{"formula": "CH3 on Si-terminated RhSi(011) in the MnP structure, indexed with b < a < c", "xc": "detailed balance with unit sticking on r²SCAN+rVV10//rev-vdW-DF2", "remark": "the same calculation in rev-vdW-DF2 missed its lab check on binding energies", "log10 of the desorption rate constant in s⁻¹ (200 °C)": -10.3, "log10 of the desorption rate constant in s⁻¹ (300 °C)": -5.8, "log10 of the desorption rate constant in s⁻¹ (400 °C)": -2.6}